DFT (r2SCAN) run on P substituting for Cu at the Σ5 (310)[001] symmetric tilt grain boundary in fcc Cu, one P atom per 0.20 nm² of boundary, pulled along its normal at 0 K with the lateral lattice held, 40-site bicrystal 3.6 Å across at its narrowest with boundaries 12 Å apart, strain counted from the clean bicrystal's length, tension positive finished: σnn(ε = 12%) = 9.6 GPa, σnn(ε = 18%) = 9.5 GPa